Computed values

## LaY7Cr8Te8O48 (P-1)
r²SCAN+U results
shear modulus μ: 76 GPa
elastic modulus: 197 GPa

## double perovskite Sr$_{2}$CdTeO$_{6}$
r2SCAN results
shear modulus μ: 53 GPa
elastic modulus: 139 GPa

## Na5SnBi4 (P4/mmm)
r²SCAN+rVV10 results
shear modulus μ: 17 GPa
elastic modulus: 43 GPa

## Cu8ScGa7O16 (C2/m)
r2SCAN results
shear modulus μ: 63 GPa
elastic modulus: 167 GPa

## CdSn$_{2}$As$_{2}$ (I4$_{1}$/amd)
r²SCAN+rVV10 results
shear modulus μ: 19 GPa
elastic modulus: 51 GPa

## CdAl$_{10}$O$_{16}$ (R3m)
r2SCAN results
shear modulus μ: 101 GPa
elastic modulus: 260 GPa

## SrHgGe (P6$_{3}$mc)
r2SCAN results
shear modulus μ: 30 GPa
elastic modulus: 73 GPa

## Mg$_{6}$Sn$_{2}$Ge (P$\bar{3}$m1)
r2SCAN results
shear modulus μ: 39 GPa
elastic modulus: 93 GPa

## BiAsO$_{4}$ (I4$_{1}$/amd)
r2SCAN results
shear modulus μ: 36 GPa
elastic modulus: 98 GPa

## Gd$_{3}$Y$_{5}$O$_{12}$ (R$\bar{3}$)
r2SCAN results
shear modulus μ: 63 GPa
elastic modulus: 165 GPa

## Sc$_{6}$IrO$_{12}$ (R$\bar{3}$)
r2SCAN results
shear modulus μ: 77 GPa
elastic modulus: 201 GPa

## GdB3O6 (C2/c)
r2SCAN results
shear modulus μ: 45 GPa
elastic modulus: 121 GPa

## Sc$_{4}$ZrN$_{5}$ (Immm)
r2SCAN results
shear modulus μ: 174 GPa
elastic modulus: 414 GPa

## YRhSn (P-62m)
r2SCAN results
shear modulus μ: 45 GPa
elastic modulus: 119 GPa

## Sc$_{2}$SbTe (P6$_{3}$/mmc)
r²SCAN+rVV10 results
shear modulus μ: 43 GPa
elastic modulus: 107 GPa

## LaYO$_{2}$ (R$\bar{3}$m)
r2SCAN results
shear modulus μ: 43 GPa
elastic modulus: 112 GPa

## NiFeV$_{4}$O$_{12}$ (C2/m)
r2SCAN results
shear modulus μ: 39 GPa
elastic modulus: 96 GPa

## NaGeAs (P6$_{3}$mc)
r2SCAN results
shear modulus μ: 26 GPa
elastic modulus: 64 GPa

## SrV$_{4}$O$_{10}$ (P$\bar{1}$)
r2SCAN results
shear modulus μ: 46 GPa
elastic modulus: 121 GPa

## chalcopyrite CuGaS$_{2}$ (I$\bar{4}$2d)
r²SCAN+rVV10 results
shear modulus μ: 39 GPa
elastic modulus: 102 GPa

## TaNb$_{4}$W$_{4}$ (I4/mmm)
r2SCAN results
shear modulus μ: 71 GPa
elastic modulus: 193 GPa

## L12 Cu3Ag (Pm-3m)
r2SCAN results
shear modulus μ: 47 GPa
elastic modulus: 128 GPa

## Os$_{3}$Te$_{8}$ (R$\bar{3}$)
r2SCAN results
shear modulus μ: 57 GPa
elastic modulus: 136 GPa

## Nb2PdAl3 (P63/mmc)
r2SCAN results
shear modulus μ: 108 GPa
elastic modulus: 267 GPa

## Y3Cu4Si4 (Immm)
PBEsol results
shear modulus μ: 84 GPa
elastic modulus: 205 GPa

## TlSn$_{2}$Br$_{5}$ (I4/mcm)
r²SCAN+rVV10 results
shear modulus μ: 11 GPa
elastic modulus: 28 GPa

## Cs$_{3}$Hg$_{6}$Bi (R3m)
r²SCAN+rVV10 results
shear modulus μ: 7 GPa
elastic modulus: 18 GPa

## UPt (Cmcm)
r2SCAN results
shear modulus μ: 31 GPa
elastic modulus: 84 GPa

## Ho$_{3}$GaSe$_{2}$ (Immm)
r2SCAN results
shear modulus μ: 49 GPa
elastic modulus: 120 GPa

## Nb$_{2}$CAs MAX phase
r²SCAN+rVV10 results
shear modulus μ: 134 GPa
elastic modulus: 333 GPa

## MgCo$_{7}$B$_{16}$O$_{32}$ (C2)
r²SCAN+U results
shear modulus μ: 105 GPa
elastic modulus: 265 GPa

## CrFe$_{11}$Si$_{4}$ (R$\bar{3}$m)
r2SCAN results
shear modulus μ: 74 GPa
elastic modulus: 196 GPa